Zr5AgIn4 (space group P4/mmm, tetragonal)
functional: r²SCAN
atomic volume: 21.5 Å3/atom

Ba2NiN2 (space group I4/mmm, tetragonal)
functional: BEEF-vdW
maximum spin magnetic moment on a single atom: 0.943 Bohr magnetons

IrGe2 (space group Fm-3m, cubic)
functional: LAK
DOS within ~0.4 eV of EF: 0.404 states/eV per atom

MnPt7 (space group I4/mmm, tetragonal), substitutional Fe on the Mn site, 1-in-4 replacement
functional: r²SCAN
DOS within ~0.4 eV of EF: 1.019 states/eV per atom
maximum spin magnetic moment on a single atom: 4.292 Bohr magnetons

Sc8Si4TeSe3 (space group R-3m, rhombohedral)
functional: PBEsol
Debye temperature from elastic constants: 381.6 K

Ir4Cu3O12 (space group Im-3, cubic), substitutional Au on the Cu site, 1-in-6 replacement
functional: r²SCAN
ΔE_sub: 1.75 eV

Mn2FePt2Ni7 (space group Cmmm, orthorhombic), neutral Mn vacancy, supercell of 24 atoms
functional: PBEsol
DOS within ~0.4 eV of EF: 1.073 states/eV per atom
electron spin polarization in an energy window around EF: -7.63 %
net spin magnetisation per cell: 24.85 Bohr magnetons
maximum spin magnetic moment on a single atom: 3.227 Bohr magnetons

L12 VPd3, substitutional K on the vanadium site, 1-in-8 replacement
functional: HSE06
remark: doubtful: it includes the strain energy of another functional's geometry
ΔE_sub: 2.51 eV

FeCoPt2Ni3 (space group P2/m)
functional: EAM (force field)
atomic volume: 12.0 Å3/atom

Li3MgAl4 (space group P-4m2, tetragonal), neutral Mg vacancy, pure-element reservoirs, 32-atom supercell
functional: PBEsol
remark: doubtful: it relaxed to a cell whose proportions differ from the given one's by over 8%
E_f: 0.13 eV

LaY4Al2 (space group R-3m, rhombohedral)
functional: PET-OMat-S (machine-learned potential)
C44: 25.42 GPa
Hill-averaged Poisson ratio: 0.267
polycrystalline P-wave velocity: 4.186 km/s
polycrystalline transverse sound velocity: 2.360 km/s
Debye temperature from elastic constants: 256.7 K

Fe2NiAs (space group I-4)
functional: PBEsol
remark: without LO-TO splitting
maximum zone-center phonon frequency (no LO-TO splitting): 348 cm-1

CaPd4Ga2Al (space group R-3m), (10-10) surface, 5.0 Å film
functional: PBEsol
work function: 3.98 eV

TaSnS2Se2 (space group P-1, triclinic)
functional: r2SCAN+D3(BJ)
DOS within ~0.4 eV of EF: 0.314 states/eV per atom

rock-salt AmP (001), 8.4-Å-thick slab
functional: MS-B86bl
DOS within ~0.2 eV of EF: 1.525 states/eV per atom
electron spin polarization in an energy window around EF: 99.97 %
maximum spin magnetic moment on a single atom: 6.220 Bohr magnetons

Th3P4-type Pa3As4, neutral As interstitial, 28-atom supercell, As-rich conditions
functional: PBEsol
E_f: 2.18 eV